solid Ni(thd)2(tmeda), molecular crystal, space group P21/c, 4 formula units per primitive cell; rev-vdW-DF2; average Ni-O bond distance: 2.010 angstrom; average Ni-N bond distance: 2.174 angstrom; closest intermolecular H···H contact: 2.21 angstrom; intermolecular d_min(C···H): 2.85 angstrom; closest intermolecular C···C contact: 3.50 angstrom